Formula & Case & Method & Remark & Result \\
\hline
amorphous multicomponent oxide with In, Ga and Zn cations in a mole ratio of 1:2:1 & O atom (of a hydroxyl; neighbours Ga at 1.87 Å (which has 4 O), In at 2.21 Å (6 O), Zn at 2.30 Å (5 O); H at 0.977 Å; 0.98 Å from the defect) at interstitial H (charge +1; as a hydroxyl; nearest metals Ga at 2.4 Å, Zn at 2.7 Å, In at 2.7 Å, Ga at 2.8 Å and In at 3.0 Å) & r2SCAN ΔSCF & a learned potential made the glass; without the cell's charged background, about 0.2 eV higher per unit of positive charge & core-level O 1s binding-energy shift (relative to its element's mean in the defect-free film) 2.34 eV \\
a-Al$_{2}$O$_{3}$ on a-In$_{3}$GaZn$_{2}$O$_{8}$ & O atom (bonded to 1 H at 1.00 Å, 1 Ga at 1.87 Å and 1 Zn at 1.97 Å; bonded to the added H; 2.5 Å into the amorphous In3GaZn2O8 from the interface) at an O vacancy with added 2 H (charge +4; 0.3 Å into the amorphous In3GaZn2O8 from the interface) in a stack & PBEsol ΔSCF on HSE06 geometries & atoms' shifts narrowly missed their lab check; one small model of the interface; includes a wider rearrangement of the stack; the passivant doesn't stay bonded at the defect; a lower structure may be missing & core-level O 1s binding-energy shift (relative to the mean line inside the amorphous In3GaZn2O8 without the defect) 1.87 eV; initial-state part of the O 1s shift (relative to the mean line inside the amorphous In3GaZn2O8 without the defect) 1.02 eV; final-state (screening) part of the O 1s shift (relative to the mean line inside the amorphous In3GaZn2O8 without the defect) 0.85 eV \\
amorphous multicomponent oxide with In, Ga and Zn cations in a mole ratio of 2:1:1 & O atom (neighbours Zn at 1.96 Å (which has 4 O), Zn at 2.23 Å (5 O), In at 2.24 Å (4 O), In at 2.28 Å (6 O); 2.89 Å from the defect) at an O vacancy holding one H (charge +1; as H on metal; the missing O was bonded to 2 In and 1 Ga; nearest metals In at 2.1 Å, In at 2.4 Å, Zn at 2.6 Å, Ga at 2.7 Å and Zn at 3.1 Å) & LAK ΔSCF on r2SCAN geometries & not checked against measurements; a learned potential made the glass; without the cell's charged background, about 0.2 eV higher per unit of positive charge & core-level O 1s binding-energy shift (relative to its element's mean in the defect-free film) 0.18 eV \\
low-density amorphous InGaZnO$_{4}$ (4.75 g/cm³) & O atom (neighbours Zn at 1.84 Å (which has 3 O), Zn at 1.90 Å (4 O), In at 2.07 Å (6 O)), non-defective cell, melt-quench realization 3 & LAK ΔSCF on r2SCAN geometries & not checked against measurements; a learned potential made the glass & core-level O 1s binding-energy shift (relative to its element's mean in the defect-free film) -0.29 eV \\
2H-aluminium nitride & vacancy–oxygen defect pair (V$_{\mathrm{N}}$–O$_{\mathrm{N}}$), charge 0, atom: O with 4 Al at 1.83 to 2.10 Å, part of the defect & r2SCAN ΔSCF & such values missed their lab check & core-level O 1s binding-energy shift (relative to O on N's site at charge +1) -1.55 eV; initial-state part of the O 1s shift (relative to O on N's site at charge +1) -1.31 eV; final-state (screening) part of the O 1s shift (relative to O on N's site at charge +1) -0.24 eV \\
hydroxylated (001) surface of anatase TiO$_{2}$ with 4.7 terminal OH groups per nm² & O atom (in C2F3O2; bonded to C, and to Ti of the surface) of the adsorbed product of the step OH* + CF3COOH → O2CCF3* + H2O, adsorbate coverage of 0.78 per nm² & PBEsol ΔSCF on r2SCAN+rVV10 geometries & not checked against measurements; the real surface's full reconstruction is left out; the product may have lower forms & core-level O 1s binding-energy shift (relative to O bonded to C in gaseous CF3COOH) -1.75 eV \\
SiO$_{2}$/4H-SiC(1-100) & O atom (bonded to 1 H at 1.04 Å, 1 C at 1.53 Å and 1 Si at 1.79 Å; bonded to the added H; 0.3 Å into the amorphous SiO2 from the interface) at interstitial H (charge +1; 0.5 Å into the amorphous SiO2 from the interface) in a stack & PBEsol ΔSCF on HSE06 geometries & atoms' shifts narrowly missed their lab check; one small model of the interface & core-level O 1s binding-energy shift (relative to the mean line inside the amorphous SiO2 without the defect) 2.18 eV; initial-state part of the O 1s shift (relative to the mean line inside the amorphous SiO2 without the defect) 3.15 eV; final-state (screening) part of the O 1s shift (relative to the mean line inside the amorphous SiO2 without the defect) -0.97 eV \\
amorphous multicomponent oxide with In, Ga and Zn cations in a mole ratio of 2:2:1 & O atom (neighbours Ga at 1.84 Å (which has 4 O), In at 2.17 Å (6 O), In at 2.22 Å (6 O)), non-defective cell, melt-quench realization 3 & LAK ΔSCF on r2SCAN geometries & not checked against measurements; a learned potential made the glass & core-level O 1s binding-energy shift (relative to its element's mean in the defect-free film) -0.16 eV \\